According to HSE06 on r2SCAN geometries, an O atom (bonded to 1 In, 1 Ga and 2 Zn; 3.37 Å from the defect) at an O vacancy holding one H (charge +1; as H on metal; the missing O was bonded to 1 In, 1 Ga and 1 Zn; nearest metals In at 1.7 Å, Zn at 2.1 Å, Ga at 2.4 Å, In at 3.2 Å and In at 3.4 Å) in amorphous In-Ga-Zn oxide (In:Ga:Zn = 2:3:1) (remark: such values missed their lab check; a learned potential made the glass; includes a lasting rearrangement of the glass; the sign means little, as η is near 1) has a ¹⁷O quadrupolar coupling constant C_Q of -2.37 MHz. According to HSE06, Al on Si's site next to C on Si's site in 4H-SiC (space group P63mc) (in its lowest form at each charge) (remark: not checked against measurements) has a defect relaxation volume for q = 0 of -6.3 Å³, a slope of the defect formation energy versus biaxial strain in the (001) plane (tensile positive) for charge state 0 of 174 meV/%, a strain derivative of the defect formation energy for uniaxial stress along [100] (tensile strain positive), charge state 0, minimum over defect orientations of 51 meV/% and a maximum ∂E_form/∂ε over orientations, uniaxial tension along [100] with lateral relaxation, charge state 0 of 101 meV/%. According to PBEsol ΔSCF on r2SCAN+rVV10 geometries, a surface Si atom (bonded to 4 O, and to 2 N of the adsorbate; 1.2 Å below the adsorbate-free surface's top heavy atom) beside intact adsorbed Ta(NMe2)5 on amorphous SiO2 after drying, with 1.4 free OH/nm² and exposed, strained Si centers (coverage = 0.69/nm2) (remark: its lab check passed, but had no case like this; one small patch, and a learned potential made the glass; the surface is metastable, as it has a lower form; at best metastable, as a reacted form is lower) has a binding energy Eb of the silicon 2p3/2 level with respect to the vacuum level of the surface without adsorbates (calibrated to one measured line) of 108.34 eV and a Si 2p3/2 CLS relative to the substrate component of -0.23 eV. At the PBEsol on r2SCAN geometries level, an interstitial Sb atom in tetragonal Ti2CN (space group No. 141) (ordered phase of the alloy) (remark: not checked against measurements; it pushes an atom of N off its site) shows a dissolution energy of Sb, referenced to bulk Sb of 11.47 eV. According to RPBE on rescaled r2SCAN geometries, a freestanding (110) thin film (t = 0.95 nm) of cubic ScAl (space group No. 221) (thickness of 4 atomic planes) (remark: this method missed its lab check on elements' work functions) has a work function of 3.34 eV. According to PBEsol, interstitial C at the (114)[1-10] symmetric tilt grain boundary in C11b WSi2 (one solute atom per 0.82 nm²) (remark: not checked against measurements) has a solute-induced change in the work of separation per solute atom in the Rice-Wang model, lowest-energy site on either fracture surface (negative = embrittling) of -1.91 eV. According to PBEsol on HSE06 geometries, an interstitial Cu atom neighboring Sn at a substitutional site in c-elemental silicon (charge 0, spin 1/2, about C2v symmetry, nucleus: Si with 3 Si at 2.34 to 2.37 Å, 1 Cu at 2.44 Å and 1 Sn at 2.59 Å, 2.44 Å from the atom with the most spin, mean of 2 alike) (remark: probably depends on the cell's size) has a N↑ − N↓ in the atom's Voronoi cell of 0.014 electrons. At the HISS level, interstitial carbon close to the interface of SiO2 with the (11-20) face of 4H-SiC (depth 0.7 Å on the 4H-SiC side of interface 2, 1-C/3-Si bonded at q = +2, 1-C/3-Si bonded at q = -2) (remark: one site in one model; includes a wider rearrangement of the stack; the defect moves or rebonds away from this site; its depth differs with its charge; the same calculation in HSE06 missed its lab check) shows a thermodynamic transition level ε(+1/0) relative to the 4H-SiC valence band maximum of 1.49 eV.